the Σ59 (7-13)[11-2] symmetric tilt grain boundary in rock-salt MgO
functional: r²SCAN
remark: not checked against measurements
work of separation: 1.76 J/m^2

the reaction CH3CH(CH2)NC(CH3)N* → CH3C(N)NCH(CH2)CH2* + H* on Al/Co-terminated CoAl(110)
functional: optB88-vdW//rev-vdW-DF2
remark: not checked against measurements
energy change of the surface reaction, each species adsorbed on its own: 0.12 eV

aqueous-phase ligand exchange equilibrium [Ir(NH3)2(H2O)4]³⁺ + NH3 ⇄ [Ir(NH3)3(H2O)3]³⁺ + H2O
functional: ωB97M-V/C-PCM//B3LYP-D4 with no outer waters
remark: the same calculation in ωB97M-V/SMD missed its lab check
log₁₀ K_bind (25 °C): 15.5

the gas-phase dissociative ionization e⁻ + IrHCl3 → IrHCl2 + Cl⁺ + 2 e⁻
functional: ωB97M-V//ωB97X-D3(BJ)
remark: not checked against measurements
0 K thermochemical limit for the reaction: 15.32 eV

CO_ad → C_ad + O_ad on the (0001) surface of Ru
functional: r2SCAN+rVV10//rev-vdW-DF2
remark: the same calculation in rev-vdW-DF2 missed its lab check
E_TS − E_IS, with the adsorbed reactant as initial state: 2.07 eV
E_TS relative to the gas-phase reactant: -0.15 eV

ε-TaN(10-11) slab with a layer of I adatoms on its N-terminated surface, surface cell area 1.12 nm²
functional: r2SCAN+rVV10//rev-vdW-DF2
remark: not checked against measurements
ΔE_f per adsorbate at 6.3 nm^-2 vs. I2(g), mean: -2.20 eV

gaseous Li(EtCp)
functional: PBE0-D3(BJ)
r_min(Li–C), centre to ligand: 2.077 angstrom
longest Li-C bond length, centre to ligand: 2.097 angstrom
IAO partial charge of the central Li atom: 0.93 e
Bader charge of the central Li atom: 0.87 e

diamond cubic Si (Fd-3m, no. 227), substitutional arsenic atom (As_{Si}), ground-state structure at each charge state q
functional: HSE
elastic dipole P at charge +1, Fermi level at the valence band maximum, with P_ij = P δ_ij (positive for expansion of the host): 1.4 eV

bare W(110), ordered monolayer of the amine C18H39N (R-NH2 → RNH2*, R = octadecyl), 3.54 molecules per nm², 1 per cell
functional: rev-vdW-DF2
remark: this kind of calculation missed its lab check; such changes were mostly too negative
change in work function after coating (Δφ): -2.60 eV

AlH2I adsorbed on the Cu(111) surface
functional: RPBE//rev-vdW-DF2
remark: the same calculation in rev-vdW-DF2 missed its lab check on binding energies
free energy of adsorption with harmonic vibrational contributions at 200 °C and 10 Pa: 0.24 eV
free energy of adsorption with harmonic vibrational contributions at 300 °C and 10 Pa: 0.49 eV
free energy of adsorption with harmonic vibrational contributions at 400 °C and 10 Pa: 0.74 eV

nitrogen substituting for oxygen in amorphous indium zinc oxide with In:Zn = 1:1, at the oxygen position bound to zinc at 1.92, 1.96 and 2.04 Å and to indium at 2.21 Å before defect formation
functional: r²SCAN
remark: a learned potential made the glass; not checked against measurements, and a related check on crystals missed; a single hole may be bound too weakly; one site in one model; includes a lasting rearrangement of the glass
(0/+) thermodynamic transition level below the conduction band edge: -0.02 eV
(0/+) thermodynamic transition level above the valence band edge: 0.92 eV

bare TiN(100), reaction Ru(tmm)(CO)3 → Ru(tmm)(CO)2* + CO* (Ru(tmm)(CO)3 = tricarbonyl(trimethylenemethane)ruthenium) at a full inhibitor layer of hexanethiol (bound by HexSH → C6H13S* + ½ H2; 5.6 per nm²), less one molecule per cell,, 1.78 nm² cell, gas at 10 Pa
functional: transition-state theory on rev-vdW-DF2//r2SCAN+rVV10
remark: not checked against measurements; a higher saddle may lie on the way; from a constrained structure, not a true saddle; its electronic state is in doubt; the product can fall back, so it assumes a further step that takes 1 s; with estimated vibrations
log10 of the net rate per site in s⁻¹ at 150 °C, ignoring competing reactions: -36.1
log10 of the net rate per site in s⁻¹ at 250 °C, ignoring competing reactions: -31.8
log10 of the net rate per site in s⁻¹ at 350 °C, ignoring competing reactions: -28.9

bare amorphous InGaZnO4
functional: HSE06//r2SCAN+rVV10
remark: one small patch, and a learned potential made the glass; a thin slab's edges, which may be those of its other face
VBM energy with respect to the vacuum level: -8.01 eV
CBM vs. vacuum: -4.99 eV

Si3N4 (amorphous, rearranged, with NH2 and NH), recoil ejection of NH from the surface, 1.16 nm² cell, 0 K, initial velocity along the outward normal given to the whole NH unit, which is anchored by 2 N-Si bonds and whose N sits 2.12 Å below the top atom
functional: r²SCAN
remark: a learned potential made the glass
mean length of its N-Si bonds to the surface (before the kick): 1.75 Å
N-H bond length within the group (before the kick): 1.01 Å
net Bader charge on the group before the kick: -1.51 e
pre-recoil Bader charge Q_B of the N that receives the kick: -1.97 e
mean Bader charge ⟨q_Si⟩ of its bonding partners before the recoil: 3.06 e

the gas-phase reaction Rh(EtCp)(cod) → Rh(EtCp) + cod, cod: 1,5-cyclooctadiene
functional: a collision-limit estimate on PBE0-D3(BJ)
remark: not checked against measurements
log10 k_∞ (s⁻¹), upper bound, 200 °C: -17.7
log10 k_∞ (s⁻¹), upper bound, 300 °C: -10.8
log10 k_∞ (s⁻¹), upper bound, 400 °C: -6.0

a shorted capacitor of polar (Pca21) Hf0.5Zr0.5O2 (001) between NbN(110) electrodes, 8 cation planes thick, ordered alloy, rock-salt NbN strained to fit the film, abrupt single-domain model, polarization counted from cubic fluorite
functional: PBEsol on r2SCAN+rVV10 geometries
remark: the same calculation in HSE06 missed its lab check
electron barrier height for polarization directed away from the interface: 1.57 eV
electron barrier Φ_e at the interface with positive bound polarization charge: 0.34 eV
hole Schottky barrier height with polarization pointing away from the interface: 2.46 eV
hole barrier Φ_h at the interface with positive bound polarization charge: 3.69 eV

interstitial N at the coincidence interface of Si-terminated CoSi2(111) with bcc Ta(110), A = 1.22 nm² per solute, coincidence lattice of 5:8 surface meshes, azimuthal rotation 24.7°, Ta strained by 0.5% and -1.5%
functional: r²SCAN
remark: not checked against measurements; an idealized interface, with no sites tried inside the Ta; the conductor would break within itself first
surface segregation energy of an interstitial solute from bulk CoSi2 onto the CoSi2 fracture surface (< 0 when bound): -1.32 eV

SiHCl3 adsorbed on Si-terminated Mo5Si3(110)
functional: rev-vdW-DF2
remark: this method missed its lab check on binding energies
free energy of adsorption with harmonic vibrational contributions at 200 °C and 10 Pa: 0.79 eV
free energy of adsorption with harmonic vibrational contributions at 300 °C and 10 Pa: 1.02 eV
free energy of adsorption with harmonic vibrational contributions at 400 °C and 10 Pa: 1.25 eV

gaseous AlH(OMe), name: hydrido(methoxo)aluminium
functional: PBE0-D3(BJ)//ωB97X-D3(BJ)
remark: not checked against measurements
vertical IP: 7.80 eV
adiabatic ionization energy: 6.96 eV
EA_v: 0.68 eV
EA_adiab: 1.06 eV
vertical detachment energy of the anion: 1.37 eV

(010) facet of YF3, ligand transfer F* + AlCl(CH3)2 → CH3* + AlFCl(CH3), which hands CH3 to a top Y atom (originally bonded to 8 F), 1.66 nm² surface cell
functional: HSE06-D3(BJ)//r2SCAN+rVV10
remark: not checked against measurements
E_ads before reaction (negative = bound): -1.60 eV
reaction energy from the separated reactants to the separated products: 0.93 eV
final-state energy before desorption, relative to the separated reactants: -1.19 eV
desorption energy of the product molecule: 2.12 eV

diamond (C), substitutional aluminum atom adjacent to a substitutional oxygen atom (Al_{C}–O_{C}), ground-state structure at each charge state q
functional: r²SCAN
(0/+) thermodynamic transition level above the valence band edge: 0.52 eV
pressure derivative of the (+1/0) level position above the valence-band maximum: 6 meV/GPa
shift per unit pressure of the (+1/0) trap depth measured from the conduction band edge, E_C − E_T: 0 meV/GPa

free pair of neutral fluorine and titanium atoms, lowest-lying state found, measured from the free-atom dissociation limit
functional: scalar-relativistic Hartree-Fock
remark: not checked against measurements
interatomic potential at 0.9 Å: 49.44 eV
interatomic potential at 1 Å: 30.50 eV
interatomic potential at 1.1 Å: 18.03 eV
interatomic potential at 1.2 Å: 9.620 eV
interatomic potential at 1.3 Å: 4.058 eV
interatomic potential at 1.4 Å: 0.562 eV

a-InGaZnO (In:Ga:Zn = 3:1:1), Ga atom (neighbours O at 1.83, 1.83, 1.91 and 1.92 Å; H at 1.95 Å; nearest metal Ga at 3.04 Å; 1.95 Å from the defect) at interstitial H (charge 0; as H on metal; nearest metals In at 1.9 Å, Ga at 2.0 Å, Zn at 2.4 Å, In at 3.5 Å and Zn at 3.6 Å)
functional: LAK on r2SCAN geometries
remark: a learned potential made the glass; the structure isn't a minimum in HSE06; this form is never the stable one in HSE06
s-orbital spin population in the atom's PAW sphere: -0.007 electrons
p contribution to the atom's net spin in its projector augmented-wave (PAW) sphere: -0.001 electrons
net spin of d character in the atom's projector augmented-wave sphere: 0.017 electrons

OH-terminated α-cristobalite SiO2(101) bearing 4.9 single Si–OH groups per square nanometer, surface O atom (bonded to H and Si, and to Hf of the adsorbate; level with the adsorbate-free surface's top heavy atom) beside the adsorbed product of the step O-HfBr3* + H2O → O-HfBr2(OH)* + HBr (earlier: HfBr4 binds at O-H and loses Br as HBr), θ = 0.61 nm⁻²
functional: HSE06 ΔSCF on r2SCAN+rVV10 geometries
remark: its lab check passed, but had no case like this; the product may have lower forms
O 1s BE (vs. E_vac of the adsorbate-free surface, one-point calibration to experiment): 539.18 eV
O 1s binding energy shift relative to the substrate peak: 1.23 eV

Cd + O dissociation channel of the isolated CdO molecule
functional: PBE0-D3(BJ)//ωB97X-D3(BJ)
remark: not checked against measurements; the neutral has a lower form
dissociation energy at 0 K: 0.84 eV

Al1 Hf1 (Cmcm, no. 63), randomly distributed Hf vacancies, c = 6.2/100 per lattice site, or 12% relative to Hf sites only, static ions, directional average
functional: LDA + Kubo-Greenwood on PBEsol geometries
remark: not checked against measurements
residual (zero-temperature) resistivity: 140 μΩ-cm
residual resistivity per unit defect concentration: 22 μΩ cm per % of sites

gaseous Zn(dmae)2, name: bis(2-dimethylaminoethoxo)zinc
functional: ωB97M-V//ωB97X-D3(BJ)
remark: not checked against measurements; the ion is at best metastable; a dipole-bound anion wouldn't show in this basis
EA_adiab: -0.51 eV

oxidative addition reaction Rh(CH2CHCH2)(CO) + NH3 → RhH(CH2CHCH2)(NH2)(CO) in the gas phase
functional: CCSD(T)//ωB97X-D3(BJ)
remark: the same calculation in ωB97M-V missed its lab check on transition metals' reaction enthalpies
enthalpy of reaction at 298 K: 2.4 kJ mol⁻¹

amorphous In-Ga oxide (In:Ga = 1:1), O atom (neighbours Ga at 1.84 Å (which has 4 O), In at 2.08 Å (6 O), In at 2.10 Å (5 O); 2.47 Å from the defect) at an O vacancy (charge 0; the missing O was bonded to 3 In and 1 Ga; nearest metals Ga at 1.7 Å, In at 2.0 Å, In at 2.5 Å, In at 2.7 Å and In at 3.2 Å), 1 eV broadening, energy scale calibrated to ZnO's measured peak
functional: r2SCAN with a full core hole
remark: not checked against measurements; a learned potential made the glass; it may ionize in a larger cell
O K-edge XAS peak cross-section (1st of 3 peaks): 0.89 Mb
O K-edge XAS intensity at the top of peak 2 of 3 (as a cross section): 0.69 Mb
σ_abs at the 3rd of 3 O K-edge peaks: 1.00 Mb

amorphous oxide of Ga and Zn in the atomic ratio 1:1, O atom (bonded to 2 Ga and 1 Zn; 2.96 Å from the defect) (the lower in coupling of 2 such) at an O vacancy holding one H (charge +1; as H on metal; the missing O was bonded to 1 Ga and 3 Zn; nearest metals Zn at 1.7 Å, Zn at 1.8 Å, Zn at 2.6 Å, Ga at 3.2 Å and Ga at 3.2 Å)
functional: HSE06 on r2SCAN geometries
remark: such values missed their lab check; a learned potential made the glass; includes a lasting rearrangement of the glass; the sign means little, as η is near 1
¹⁷O NMR quadrupolar coupling parameter C_Q: -5.37 MHz

the gas-phase dissociative electron attachment e⁻ + SeMe(NCO) → SeMe + NCO⁻
functional: PBE0-D3(BJ)//ωB97X-D3(BJ)
remark: not checked against measurements
0 K thermochemical limit for the reaction: -0.78 eV

free-standing β-Ga2O3 (001) slab (C2/m phase) with 6 cation layers, 2×1 slab with HF adsorbed on both sides, 4 per 37 Å² on each, indexed to a 12.2 × 3.0 × 5.8 Å cell
functional: r2SCAN+rVV10
remark: not checked against measurements
surface stress along the 6.08 Å cell edge (tensile positive): -0.30 N/m
in-plane surface stress normal to the 6.08 Å lattice vector (positive = tensile): 0.27 N/m
magnitude of the shear component of the surface stress along the 6.08 Å axis: 0.05 N/m